Calculated properties

formula  space group  theory  shear modulus (Hill average) [GPa]  Young's modulus (Hill average) [GPa]  energy relative to the R-3m structure [meV/atom]  Poisson's ratio (Hill average)  longitudinal speed of sound in a polycrystal [km/s]
CdMgO2  R3m  PBEsol  28.37  78.26  86.65  0.380  5.401